DFT results

Rb2BaCl6 (space group P-1, #2) | r²SCAN+rVV10 | bulk modulus 20 GPa
MnFe3P2 (space group Pm) | DFT-r2SCAN | bulk modulus 153 GPa
Y2Co2Ge2C (space group C2/m) | DFT-r2SCAN | bulk modulus 117 GPa
ordered Ba0.75Ca0.25ZrO3 (space group I4mm, #107) | r²SCAN+rVV10 | bulk modulus 153 GPa
SrScF5 (space group C2/c, #15) | DFT-r2SCAN | bulk modulus 98 GPa
Th2N2Te (space group I4/mmm, #139) | r²SCAN+rVV10 | bulk modulus 88 GPa
La16FeCu15Sb32 (space group I-42m, #121) | r²SCAN+rVV10 | bulk modulus 73 GPa
Ta4Ru (space group R-3m, #166) | DFT-r2SCAN | bulk modulus 231 GPa
Y3PdSn3 (space group C2/m, #12) | DFT-r2SCAN | bulk modulus 79 GPa
Y2ScIn (space group Cmcm, #63) | DFT-r2SCAN | bulk modulus 55 GPa
Mg2Rh3Ga (space group Cmmm, #65) | DFT-r2SCAN | bulk modulus 152 GPa
ZrFeIr (space group Imma, #74) | DFT-r2SCAN | bulk modulus 198 GPa
Ca4GaSn3 (space group Pmm2) | DFT-PBEsol | bulk modulus 42 GPa
Zr2CdAl (space group P4/mmm, #123) | DFT-r2SCAN | bulk modulus 101 GPa
CaCu2Zn3 (space group P6/mmm, #191) | DFT-r2SCAN | bulk modulus 85 GPa
double perovskite Ba2YSbO6 (space group Fm-3m) | DFT-r2SCAN | bulk modulus 144 GPa